Simulation summary

Formula, Symmetry, Method, Remark, Energy of mixing from Nb4Se3S3 and Ta4Se3S3 in the Pm structure [meV/atom]
Ta2Nb2Se3S3, Pm, DFT (LDA), doubtful: it includes the strain energy of another functional's geometry, -1.821